Calculated properties

DFT (PBEsol) run on Cu3GeN (Pm-3m) finished: average volume per atom = 12.2 A^3/atom
DFT (PBEsol) run on AlScN2 (C2/m) finished: average volume per atom = 9.9 A^3/atom
rVV10 run on TiPt2S2Se4 (P3m1), ε_biax = -0.5% in the (0001) plane finished: mean density of states in a window of roughly ±0.2 eV centred on EF = 0.294 states/eV per atom, energy relative to the unstrained structure = 0.485 meV per atom, average of the two in-plane principal stresses (tension taken as positive) = -0.742 GPa
HSE06+D3(BJ) run on TeOH2 (Pca21) finished: calculated band gap Eg = 2.02 eV
MACE-MPA-0 (machine-learned potential) run on Al3TaO7 (C2221) finished: average volume per atom = 10.4 A^3/atom
r2SCAN meta-GGA run on NaCuF2 (P63/mmc) finished: formation energy from the elements = -1.96 eV/atom
r2SCAN meta-GGA run on ZrNb2C (Cmmm) finished: formation energy from the elements = -0.47 eV/atom
DFT-LDA run on Sc2AsO2 (I4/mmm) finished: average volume per atom = 14.3 A^3/atom